Computed values

Crystal, Space group, System, Functional, Remark, Result
Ti2VC2, #166, -, hybrid DFT (HSE06), -, density of states within about 0.2 eV of the Fermi level 0.499 states/eV per atom; elastic constant C11 428.2 GPa; elastic constant C12 93.50 GPa; elastic constant C13 68.93 GPa; elastic constant C33 370.0 GPa; elastic constant C44 -225.2 GPa
TaO2 (tantalum(IV) oxide), #164, -, HSE06+D3(BJ), -, lowest optical phonon at the zone centre (negative if imaginary) 353.4 cm⁻¹
ScInAl2O6, #164, -, r2SCAN+rVV10, -, formation energy -3.12 eV/atom
MoIn4, #229, -, DFT (LDA), -, density of states within about 0.2 eV of the Fermi level 0.102 states/eV per atom
Ti4GeSi7, P4mm, -, rev-vdW-DF2, -, formation energy -0.34 eV/atom
Ta2Ni3Ir, R-3m, -, SevenNet-l3i5 (machine-learned potential), -, volume 13.8 Å³/atom
CoPdGe4, #166, biaxially strained by -3% in the (0001) plane, DFT (PBEsol), doubtful, energy relative to the unstrained cell 7.975 meV/atom
AlHf4N4, #87, cell parameters taken from ScHf4N4, PET-OMat-S (machine-learned potential), without LO-TO splitting, highest zone-center phonon frequency 512 cm-1
SiSSe, #65, -, SevenNet-l3i5+D3(BJ) (machine-learned potential), doubtful: it relaxed to a cell whose proportions differ from the given one's by over 8%, volume 25.0 Å³/atom
Cd4SnS5, #139, -, DFT (PBEsol), -, density of states within about 0.2 eV of the Fermi level 0.128 states/eV per atom; shear modulus (Hill average) 33.22 GPa; Young's modulus (Hill average) 87.10 GPa; elastic constant C11 113.2 GPa; elastic constant C12 66.45 GPa; elastic constant C13 47.87 GPa
SrWO3, #221, -, hybrid DFT (HSE06), -, density of states within about 0.4 eV of the Fermi level 0.273 states/eV per atom; highest zone-centre vibration of the computed cell 690.9 cm⁻¹
MnCo5Ni2, #139, -, MACE-MPA-0 (machine-learned potential), -, shear modulus (Hill average) 101.4 GPa; Young's modulus (Hill average) 257.6 GPa; elastic constant C11 356.4 GPa; elastic constant C12 76.55 GPa; elastic constant C13 140.8 GPa; elastic constant C33 252.7 GPa
MgHg6Se5Te2, #160, biaxially strained by -2.4% in the (0001) plane, DFT (r2SCAN), without LO-TO splitting, highest zone-center phonon frequency 315 cm-1
SnGe, P-3m1, at 2 GPa, DFT (PBEsol), -, "density of states within about 0.2 eV of the Fermi level 0.242 states/eV per atom; mean Fermi velocity 4.742 10⁵ m/s; Drude plasma energy (mean over directions) 2.840 eV; Drude plasma energy (in the basal plane) 3.131 eV; Drude plasma energy (along c) 2.146 eV; resistivity times mean free path, ρλ (mean over directions) 36.76 10⁻¹⁶ Ω m²"
LiAgPbSnS2Se2, #1, -, DFT (r2SCAN), -, mean electronic relative permittivity 7.340; long-wavelength refractive index (mean over directions) 2.709
LiHfPdIn, #216, -, PBEsol+DMFT, -, largest lasting moment of a d shell in the paramagnet 0.000 μB; largest instantaneous moment of a d shell 0.811 μB
Li2TiI6, R-3, on the lattice of Li2HfI6, r2SCAN+rVV10+SOC, -, computed smallest direct gap 0.767 eV
ZnCuGaAl, #67, -, DFT (PBEsol), -, density of states within about 0.2 eV of the Fermi level 0.320 states/eV per atom
GaSbSeTe2, #12, -, r2SCAN+D3(BJ), -, mean distance from the Ga site to its 6 nearest neighbours 2.967 Å
Y2ScCu, P4mm, -, DFT (LDA), -, volume 22.7 Å³/atom
zinc aluminate spinel, #227, biaxially strained by -0.5% in the (001) plane, DD-PBE0, -, computed band gap 7.18 eV
K2YCoO4, #6, -, hybrid DFT (HSE06), -, mean distance from the Y site to its 4 nearest neighbours 2.228 Å
ScMoN3, #40, -, DFT (PBEsol), -, volume 12.8 Å³/atom
CaRu2O6, P-31m, -, DFT (PBEsol), -, formation energy -1.54 eV/atom